Al1 In1 O3 (No. 8)
functional: DFT (PBEsol)
avg. 1NN shell distance (Al site): 1.906 Å